| Crystal | Symmetry | Theory | Result | observed |
|---|---|---|---|---|
| Ru6MgAs4 | No. 187 | r2SCAN | main component V_zz of the EFG tensor at Mg -0.08 ×10²¹ V/m²; asymmetry parameter of the electric field gradient at Mg 0.00; magnitude of the Mg quadrupole coupling constant 0.370 MHz; highest nuclear quadrupole resonance frequency of magnesium 0.111 MHz | - |
| spinel zinc aluminum selenide | - | r2SCAN | shear elastic modulus 39.2 GPa; modulus of elasticity 100 GPa; Poisson coefficient 0.28; density ρ 4.87 g/cm^3; bulk modulus under hydrostatic loading 75.8 GPa; A^U 1.2 | density = 4.84 g/cm³ (spinel, high-pressure phase, made at 4.5 GPa and 400 C, X-ray density); ZnAl2Se4 (defect chalcopyrite, I-4): bulk modulus = 43.7 GPa (second-order Birch-Murnaghan fit, high-pressure X-ray diffraction) |
| Ba2PtRhN2 | Pmmm | r2SCAN | perceptual lightness L* 63; a* 14; yellowness (b*) -2; chroma (C*_ab) 14 | - |
| Tl2NpF6 | P42/mnm | r²SCAN+U | mean net atomic charge of Tl from Bader analysis 0.91 e; mean net atomic charge of Np from Bader analysis 2.78 e; mean net atomic charge of F from Bader analysis -0.77 e | - |
| Rh2RuHfB | No. 123 | r2SCAN | shortest Rh–B distance 2.04 Å; shortest Ru–B distance 2.06 Å; shortest Hf–Ru distance 2.88 Å | - |
| C15H10Br2N2O2 | No. 2 | r²SCAN+rVV10 shifted to the HSE06 gap | static refractive index n(0) 1.92; high-frequency dielectric constant 3.68; refractive index at 589 nm 2.05; Δn (long-wavelength limit) 0.675; optical anisotropy Δn (589 nm) 0.882; ν_d 6.8 | - |
| CaSbS3 | Pnma | r2SCAN | ε_1 at 633 nm 8.5; imaginary dielectric function ε_2(633 nm) 9.6 | - |
| GaCr3Nb2 | No. 166 | r2SCAN | perceptual lightness L* 83; a* -3; yellowness (b*) 4; chroma (C*_ab) 4 | - |